1. gas-phase dissociative ionization e⁻ + GeMe3(NEt2) → GeMe3 + NEt2⁺ (rearranged) + 2 e⁻: ωB97M-V//ωB97X-D3(BJ) (remark: not checked against measurements) thermodynamic threshold energy at 0 K 8.27 eV
2. the gas-phase ion-pair formation e⁻ + RhCp(thf) → RhCp⁻ + THF⁺ + e⁻, thf: tetrahydrofuran: B2GP-PLYP-D3(BJ)//ωB97X-D3(BJ) (remark: not checked against measurements) thermodynamic threshold energy at 0 K 9.55 eV
3. dissociation of an isolated SnClI molecule into SnCl and I⁻ upon capture of a free electron: r²SCAN-D4//ωB97X-D3(BJ) (remark: not checked against measurements) thermodynamic threshold energy at 0 K -0.25 eV
4. gas-phase dissociative electron attachment e⁻ + Zr(OMe)2 → Zr(OMe)⁻ + OCH3: CCSD(T)//ωB97X-D3(BJ) (remark: not checked against measurements; a ground state's spin is unsure) thermodynamic threshold energy at 0 K 4.59 eV
5. the gas-phase dissociative ionization e⁻ + Hf(MeCp)Me → HfMe⁺ + MeCp + 2 e⁻: PBE0-D3(BJ)//ωB97X-D3(BJ) (remark: not checked against measurements) thermodynamic threshold energy at 0 K 10.65 eV
6. gas-phase dissociative electron attachment e⁻ + AlMe2(nBu) → AlMe2 + nBu⁻: PBE0-D3(BJ)//ωB97X-D3(BJ) (remark: not checked against measurements) thermodynamic threshold energy at 0 K 3.35 eV
7. gas-phase ion-pair dissociation e⁻ + MnCl(CO)5 → Mn(CO)5⁺ + Cl⁻ + e⁻: B2GP-PLYP-D3(BJ)//ωB97X-D3(BJ) (remark: not checked against measurements) thermodynamic threshold energy at 0 K 7.46 eV
8. TaBr3 + Br⁺ + 2e⁻ channel in the electron ionization of gas-phase TaBr4: B2GP-PLYP-D3(BJ)//ωB97X-D3(BJ) (remark: not checked against measurements; a ground state's spin is unsure) thermodynamic threshold energy at 0 K 15.65 eV
9. polar dissociation of an isolated Ni(C2H4)(CO) molecule to Ni(C2H4)⁻ and CO⁺ by electron impact: CCSD(T)//ωB97X-D3(BJ) (remark: not checked against measurements; some of this molecule's thresholds have a large triples correction) thermodynamic threshold energy at 0 K 15.76 eV
10. IrBr3 + Cl⁺ + 2e⁻ channel in the electron ionization of gas-phase IrClBr3: PBE0-D3(BJ)//ωB97X-D3(BJ) (remark: not checked against measurements; a ground state's spin is unsure) thermodynamic threshold energy at 0 K 15.30 eV
11. fragmentation of gaseous V(NH2)4 into V(NH2)3 and NH2⁻ upon electron capture: r²SCAN-D4//ωB97X-D3(BJ) (remark: not checked against measurements) thermodynamic threshold energy at 0 K 2.88 eV
12. the gas-phase dissociative electron attachment e⁻ + AlCl(OH)2 → AlCl(OH)⁻ + OH: PBE0-D3(BJ)//ωB97X-D3(BJ) (remark: not checked against measurements) thermodynamic threshold energy at 0 K 3.37 eV
13. dissociation of an isolated WHCl4 molecule into WCl4 and H⁻ upon capture of a free electron: PBE0-D3(BJ)//ωB97X-D3(BJ) (remark: not checked against measurements) thermodynamic threshold energy at 0 K 1.25 eV
14. fragmentation of gaseous AlH2(NH2) into AlH2 and NH2⁻ upon electron capture: CCSD(T)//ωB97X-D3(BJ) (remark: not checked against measurements) thermodynamic threshold energy at 0 K 3.95 eV
15. PO + Cl⁺ + 2e⁻ channel in the electron ionization of gas-phase POCl: B2GP-PLYP-D3(BJ)//ωB97X-D3(BJ) (remark: not checked against measurements) thermodynamic threshold energy at 0 K 16.55 eV
16. CClBr2 + F⁺ + 2e⁻ channel in the electron ionization of gas-phase CFClBr2: B2GP-PLYP-D3(BJ)//ωB97X-D3(BJ) (remark: this method's mean absolute error is over its lab check's limit) thermodynamic threshold energy at 0 K 21.71 eV
17. gas-phase dissociative electron attachment e⁻ + Ru(NMe2) → Ru⁻ + NMe2: ωB97M-V//ωB97X-D3(BJ) (remark: not checked against measurements; an atom's spin-orbit lowering may be too small) thermodynamic threshold energy at 0 K 1.38 eV
18. gas-phase dissociative electron attachment e⁻ + InBr3(NCMe) → InBr2(NCMe)⁻ (as loosely held pieces) + Br, NCMe: acetonitrile: B2GP-PLYP-D3(BJ)//ωB97X-D3(BJ) (remark: not checked against measurements) thermodynamic threshold energy at 0 K 0.17 eV
19. electron-induced breakup of a free Pt(CO) molecule into atomic platinum, the CO⁺ cation and 2 outgoing electrons: ωB97M-V//ωB97X-D3(BJ) (remark: not checked against measurements; includes a large, rough spin-orbit shift; a ground state's spin is unsure) thermodynamic threshold energy at 0 K 16.74 eV
20. reaction SeBr(g) + e⁻ → Se⁺(g) + Br⁻(g) + e⁻: ωB97M-V//ωB97X-D3(BJ) (remark: not checked against measurements) thermodynamic threshold energy at 0 K 8.72 eV
21. the gas-phase dissociative ionization e⁻ + SiClI2 → SiI2 + Cl⁺ + 2 e⁻: CCSD(T)//ωB97X-D3(BJ) (remark: not checked against measurements) thermodynamic threshold energy at 0 K 15.78 eV
22. gas-phase ion-pair formation e⁻ + ReO2(OMe) → ReO(OMe)⁺ + O⁻ + e⁻: B2GP-PLYP-D3(BJ)//ωB97X-D3(BJ) (remark: not checked against measurements) thermodynamic threshold energy at 0 K 13.80 eV
23. gas-phase dissociative ionization e⁻ + SiEtF → SiF⁺ + C2H5 + 2 e⁻: PBE0-D3(BJ)//ωB97X-D3(BJ) (remark: not checked against measurements) thermodynamic threshold energy at 0 K 10.43 eV
24. gas-phase dissociative electron attachment e⁻ + SiH2(OtBu) → SiH2 + OtBu⁻: CCSD(T)//ωB97X-D3(BJ) (remark: not checked against measurements) thermodynamic threshold energy at 0 K 1.91 eV